Computed values

According to SevenNet-l3i5 (machine-learned potential), Y2ScNiCu2Al3 [Amm2] has a volume of 18.0 Å³/atom. According to HSE, SrCuP [F-43m] has a volume of 23.6 Å³/atom. According to MACE-MPA-0 (machine-learned potential), Sc5InN6 [P2/m] has a volume of 11.7 Å³/atom. According to r²SCAN, La2Bi [I4/mmm] has a volume of 34.4 Å³/atom. According to GGA-PBEsol, Zn2SiGePAs3 [P1] has a volume of 21.1 Å³/atom. At the PET-OMat-S (machine-learned potential) level, InGaN2 [P-4m2] ((100) plane strained biaxially by -1%) shows a volume of 13.6 Å³/atom. At the HSE level, MgPb3Sn2Te6 [C2/m] (at 2 GPa) shows a volume of 31.0 Å³/atom. According to AM05+U, AgCuCdGeSe4 [I-4] has a volume of 24.3 Å³/atom. At the HSE level, Sc3As2S [Immm] ((100) plane strained biaxially by -3%) shows a volume of 18.6 Å³/atom. At the CHGNet 0.3.0+D3(BJ) (machine-learned potential) level, SrBi2O4 [R-3m] shows a volume of 18.4 Å³/atom. At the LDA level, SnH [R-3m] shows a volume of 17.8 Å³/atom. According to MACE-MPA-0 (machine-learned potential), Mg2HgZnTe4 [Pmm2] ((100) plane strained biaxially by +0.8%) has a volume of 34.4 Å³/atom.